1. reaction Ti(CH3CH(CH3)O)(NH3)* → Ti(CH3CH(CH3)OH)(NH2)* on N/Ti-terminated TiN(100): RPBE//rev-vdW-DF2 (remark: a reactant or product has no intact minimum) intrinsic activation energy of the surface step, from the adsorbed reactant 1.06 eV
2. clean Ru(0001), surface Ru atom (bonded to 9 Ru, and to Cl of the adsorbate; level with the adsorbate-free surface's top heavy atom; one of 3 alike) beside reacted SiHCl3 (split into Cl2Si (on Ru), H (on Ru) and Cl (on Ru)), coverage 0.99 per nm²: r2SCAN ΔSCF on r2SCAN+rVV10 geometries (remark: its lab check passed, but had no case like this; other products may be lower) binding energy Eb of the ruthenium 3d5/2 level with respect to the Fermi energy after calibration to one experimental line 279.74 eV, ΔEB(Ru 3d5/2) relative to the substrate line -0.25 eV, ΔBE_initial(Ru 3d5/2) vs. substrate peak -0.20 eV, final-state component of the Ru 3d5/2 CLS (referenced to the substrate line) -0.05 eV
3. MgO (space group Fm-3m), N on O's site next to Na on Mg's site, charge +3, C1 symmetry, local vibrational mode: the 2nd highest of 3, an asymmetric O-N-O stretch: HSE06 at r2SCAN's lattice (remark: its lab check passed, but had no case like this) harmonic wavenumber ν̃ 974 1/cm
4. atomic Br adsorbed on Al-terminated γ-TiAl(110): optB88-vdW//rev-vdW-DF2 (remark: the same calculation in rev-vdW-DF2 missed its lab check on binding energies) Gibbs adsorption energy within the harmonic approximation at 200 °C and 10 Pa -2.16 eV, Gibbs adsorption energy within the harmonic approximation at 300 °C and 10 Pa -1.96 eV, Gibbs adsorption energy within the harmonic approximation at 400 °C and 10 Pa -1.76 eV
5. removal of one hydrogen atom from an isolated HOF molecule to leave OF: PBE0-D3(BJ)//ωB97X-D3(BJ) (remark: not checked against measurements) energy required to break the bond at T = 0 K 3.98 eV
6. triclinic Ta6S (space group #2), r2SCAN structure, axes a < c < b: LAK average Fermi velocity 2.65 ×10⁵ m/s
7. gas-phase reaction Ga(iBu)Cl2 → GaCl2 + iBu: a collision-limit estimate on ωB97M(2)//PBE0-D3(BJ) (remark: not checked against measurements) log₁₀ of the upper-bound high-pressure-limit rate coefficient in s⁻¹ at 200 °C -14.4, log₁₀ of the upper-bound high-pressure-limit rate coefficient in s⁻¹ at 300 °C -8.4, log₁₀ of the upper-bound high-pressure-limit rate coefficient in s⁻¹ at 400 °C -4.1
8. amorphous WO3 slab with a surface OH density of 4.1 per nm², modeling the native oxide on tungsten, reaction O-H* + MoO2Cl2 → O-MoOCl2(OH)*, 1.46 nm² cell: r2SCAN+rVV10 (remark: one patch of a glass that a learned potential made) bond distance of the new H-O bond in the final state 0.97 Å, bond distance of the new Mo-O bond in the final state 2.23 Å
9. Mn substituting for Ti at the (011) twin boundary in C54 TiSi2, 3.53 solute atoms per nm², with a the shortest axis and c the longest: PBEsol (remark: the solute's site lies off the boundary plane; the functionals differ on the solute's moment) m_Mn, magnetic moment of the Mn solute 0.02 Bohr magnetons
10. reaction MoH2Cp2* → MoHCp2* + H* on Si-terminated tetragonal MoSi2(112): harmonic transition-state theory on optB88-vdW//rev-vdW-DF2 (remark: the same calculation in rev-vdW-DF2 missed its lab check on barriers) base-10 logarithm of the forward reaction rate constant in s⁻¹ at 200 °C 9.0, base-10 logarithm of the forward reaction rate constant in s⁻¹ at 300 °C 9.7, base-10 logarithm of the forward reaction rate constant in s⁻¹ at 400 °C 10.2, 300 °C reverse rate constant per site at unit coverages, log10(k/s⁻¹) 1.8, log10 of the reaction probability per incident gas molecule at 300 °C 0.0
11. baddeleyite-type HfO2, interstitial N: HSE06 nearest-neighbor N-O distance (charge state +3) 1.24 Å, nearest-neighbor N-O distance (charge state +2) 1.35 Å, nearest-neighbor N-O distance (charge state +1) 1.44 Å, nearest-neighbor N-O distance (charge state 0) 1.39 Å, nearest-neighbor N-O distance (charge state -1) 1.50 Å
12. cubic Y2O3, substitutional Si impurity at the Y site, charge -1, C1 symmetry, local vibrational mode: the 2nd highest of 3, mainly a stretch of O-Si: RPBE at r2SCAN's lattice (remark: its lab check passed, but had no case like this) harmonic wavenumber ν̃ 734 1/cm
13. (0001)-oriented β-Si3N4 with 6.0 NH2 and 6.0 NH surface species per nm², band of the symmetric N-H stretch of hydrogen-bonded NH2 bonded to Si (one mode per cell) at the reacting site before the step N-MoF5* + NH3 → N-MoF4(NH2)* + HF (earlier: MoF6 binds at N-H and loses F as HF; one surface proton had also moved), 1.5 nm² cell: rev-vdW-DF2 mean bond length ⟨r⟩ of the stretching bonds 1.023 Å
14. reaction MoH2Cp2* + O* → MoH2(cyclo[CCHCHCHCH])(Cp)* + OH* on Mo(111): harmonic transition-state theory on optB88-vdW//rev-vdW-DF2 (remark: the same calculation in rev-vdW-DF2 missed its lab check on barriers) log10(kf/s⁻¹) at 200 °C, per site at unit coverages 6.0, log10(kf/s⁻¹) at 300 °C, per site at unit coverages 7.2, log10(kf/s⁻¹) at 400 °C, per site at unit coverages 8.1, 300 °C reverse rate constant per site at unit coverages, log10(k/s⁻¹) -4.4
15. antiparallel bilayer HfS2 halfway between the AbC AcB and AbC BaC stackings, at +4% biaxial strain, sites lettered from the bottom, anions in capitals: optB86b-vdW (remark: not checked against measurements; sensitive to the choice of valence shells) energy difference relative to the AbC AcB stacking configuration 13.05 meV per unit cell, interlayer spacing d (between the facing atomic planes) 3.127 Å
16. monoclinic (P21/c) ZrO2 where Gd and Ge occupy 12.5% and 6.25% of the cation sites and compensating vacancies occupy 3.12% of the O sites, stress-free, one quasi-random Zr26Gd4Ge2O62 cell: HSE06 on r2SCAN+rVV10 geometries (remark: not checked against measurements; 4f levels left out) calculated band-gap energy (counting any defect levels) 5.0 eV